Simulation summary

PBEsol on rescaled r2SCAN geometries predicts that interstitial C paired with Si substituting for Mo in cubic molybdenum (Mo) in Im-3m, no. 229 (supercell: 108 sites, separation: 1.82 Å, shared host neighbors: none, Mo neighbors of C: 5) (remark: not checked against measurements; the interaction reaches far, so further shells and periodic images may matter) has a pair binding energy (positive when binding is favorable) of 0.638 eV.